First-principles data

## Ba19Se21 (space group P-1)
HISS results
calculated HISS band gap: 3.20 eV
calculated Eg^dir − Eg (HISS): 0.00 eV